Q: What does r2SCAN+D3(BJ) give for Al2Br2SSe (space group Pm, monoclinic)?
A: The CBM effective mass is 0.34 m0.

Q: What does PBEsol give for Rb2AgAuC4 (space group Pmmm) (1 + 1 superlattice)?
A: The CBM effective mass is 0.34 m0.

Task: estimate the PBEsol result for CaMo2O8Sr (space group P-1, triclinic) (2 + 2 superlattice).
Answer: CBM effective mass 2.48 m0

Task: estimate the PBEsol result for SSeSn (space group Pc, monoclinic) (2 + 2 superlattice).
Answer: CBM effective mass 0.22 m0

Task: estimate the M11-L result for AlLaTe2 (space group Pm, monoclinic).
Answer: CBM effective mass 0.55 m0

Task: estimate the r2SCAN result for BeCdMgSSe2 (space group Pmn2_1, orthorhombic) (2 + 2 superlattice).
Answer: CBM effective mass 0.22 m0

Q: What does r2SCAN give for HKO3S (space group P-1, triclinic)?
A: The CBM effective mass is 1.51 m0.

Task: estimate the TASK result for HMgPSr (space group P-6m2, hexagonal) (remark: doubtful: the cell's symmetry or starting geometry may have kept it from a lower structure).
Answer: CBM effective mass 0.36 m0